Relaxed structures from a DFT study of Co on Mg's site in MgO (Fm-3m)

They can include metastable forms, forms that only their symmetry keeps from distorting, and reference structures, such as a clean host or a free molecule. Many lattices were held, and may come from another functional. Learned potentials proposed many of the starting structures, and made any amorphous part.

A supercell with the defect (1 Co, 79 Mg and 80 O atoms, charge -1, net moment 2 μB), relaxed in HSE06:
160
Lattice="4.2038 8.4076 -8.4076 8.4076 8.4076 4.2038 8.4076 -8.4076 4.2038" pbc="T T T"
Mg 4.203 6.334 -6.335
O 6.307 6.304 -6.305
Mg 6.277 8.41 -6.334
O 8.418 8.408 -6.296
O 8.395 2.11 -4.205
Mg 10.538 2.074 -4.205
O 2.102 4.204 -4.204
Mg 4.202 4.207 -4.206
O 6.305 4.205 -4.204
Mg 8.41 4.201 -4.206
O 10.5 4.216 -4.204
O 4.203 6.296 -4.191
Mg 6.3 6.31 -4.209
O 8.405 6.306 -4.204
Mg 10.505 6.306 -4.205
O 6.314 8.408 -4.192
Mg 8.401 8.408 -4.208
O 10.511 8.408 -4.202
O 8.405 10.509 -4.204
Mg 10.505 10.509 -4.205
O 10.5 12.599 -4.204
Mg 6.306 0 -2.102
O 8.396 0 -2.095
Mg 10.538 0 -2.133
O 2.101 2.102 -2.103
Mg 4.2 2.098 -2.096
O 6.306 2.104 -2.102
Mg 8.412 2.098 -2.108
O 10.509 2.102 -2.103
Mg 12.612 2.076 -2.132
O 14.712 2.102 -2.102
O 4.204 4.201 -2.101
Mg 6.306 4.204 -2.102
O 8.408 4.202 -2.103
Mg 10.514 4.2 -2.106
O 12.611 4.215 -2.093
Mg 14.709 4.2 -2.106
O 6.306 6.304 -2.102
Mg 8.407 6.302 -2.104
O 10.51 6.307 -2.104
Mg 12.61 6.306 -2.097
O 14.711 6.307 -2.102
Mg 16.819 6.31 -2.097
Mg 6.306 8.408 -2.101
O 8.41 8.408 -2.106
Mg 10.511 8.408 -2.102
O 12.613 8.408 -2.103
Mg 14.713 8.408 -2.104
Mg 8.407 10.514 -2.104
O 10.509 10.508 -2.104
Mg 12.61 10.509 -2.097
O 14.711 10.508 -2.102
Mg 16.819 10.506 -2.097
Mg 10.514 12.616 -2.107
O 12.611 12.599 -2.093
Mg 14.709 12.615 -2.107
O 12.611 -0.001 -1.993
Mg 6.307 -2.106 0
O 8.408 -2.102 -0.002
Mg 10.514 -2.098 -0.004
O 2.211 0.001 0.001
Mg 4.221 0 0.002
O 6.31 0 0.002
Mg 8.412 0 -0.006
O 10.499 0 0.012
Mg 12.61 0 0.016
Mg 2.076 2.074 0
O 4.214 2.111 0.001
Mg 6.308 2.106 0
O 8.408 2.102 -0.002
Mg 10.515 2.098 -0.004
O 12.611 2.111 0.012
Mg 14.707 2.098 -0.003
Mg 4.202 4.201 0.002
O 6.306 4.205 0
Mg 8.41 4.207 0.002
O 10.509 4.204 0
Mg 12.609 4.2 -0.002
O 14.712 4.202 0
Mg 16.817 4.207 -0.002
Mg 6.312 6.31 0.005
O 8.409 6.297 -0.012
Mg 10.504 6.309 0.005
O 12.611 6.306 0.002
Mg 14.711 6.302 0.001
O 16.803 6.296 -0.001
Mg 18.945 6.335 -0.001
Mg 8.41 8.408 -0.017
O 10.519 8.408 -0.011
Mg 12.607 8.408 0.006
O 14.709 8.408 -0.002
Mg 16.798 8.408 -0.001
O 18.806 8.407 -0.001
Mg 10.505 10.506 0.004
O 12.611 10.509 0.002
Mg 14.711 10.514 0
O 8.408 8.409 1.993
O 4.204 -4.204 2.102
Mg 6.31 -4.208 2.107
O 8.408 -4.191 2.092
Mg 10.505 -4.207 2.106
Mg 4.199 -2.098 2.097
O 6.307 -2.1 2.102
Mg 8.408 -2.101 2.097
O 10.509 -2.101 2.104
Mg 12.612 -2.106 2.104
Mg 6.306 0 2.103
O 8.405 0 2.103
Mg 10.508 0 2.102
O 12.609 0 2.107
Mg 4.2 2.098 2.098
O 6.308 2.1 2.102
Mg 8.409 2.102 2.098
O 10.509 2.1 2.104
Mg 12.612 2.106 2.104
O 14.713 2.104 2.102
O 4.204 4.204 2.102
Mg 6.31 4.208 2.106
O 8.408 4.192 2.092
Mg 10.505 4.208 2.106
O 12.611 4.206 2.103
Mg 14.713 4.204 2.102
O 16.815 4.206 2.101
O 6.306 6.305 2.101
Mg 8.408 6.333 2.132
O 10.51 6.304 2.101
Mg 12.607 6.31 2.108
O 14.713 6.304 2.102
Mg 16.82 6.309 2.096
O 18.917 6.305 2.102
Mg 10.482 8.408 2.131
O 12.622 8.408 2.094
O 8.408 -6.197 4.202
Mg 8.407 -4.187 4.203
O 10.519 -4.193 4.204
O 8.408 -2.095 4.204
Mg 10.514 -2.102 4.205
O 12.614 -2.102 4.204
Mg 8.408 0 4.204
O 10.508 0 4.202
Mg 12.618 0 4.208
O 14.706 0 4.192
O 8.407 2.096 4.204
Mg 10.514 2.102 4.205
O 12.614 2.102 4.204
Mg 14.719 2.098 4.209
O 16.816 2.111 4.192
Mg 8.408 4.186 4.205
O 10.519 4.192 4.205
Mg 12.609 4.207 4.206
O 14.715 4.202 4.204
Mg 16.817 4.2 4.206
O 8.408 6.194 4.205
Mg 10.48 6.335 4.205
O 12.623 6.297 4.205
Co 8.407 8.405 4.201
O 12.599 -0.001 6.295
Mg 14.744 0.001 6.334
O 14.712 2.102 6.306
Mg 16.818 2.072 6.335
